| Formula | System | Theory | Remark | Energy relative to AbA BcB stacking [meV per unit cell] | Interlayer spacing between the facing atomic planes [Å] |
|---|---|---|---|---|---|
| parallel bilayer of H-WTe2 midway between AbA BcB and AbA CaC stacking | sites lettered from the bottom, anions in capitals | r2SCAN+rVV10 | not checked against measurements | 17.85 | 3.725 |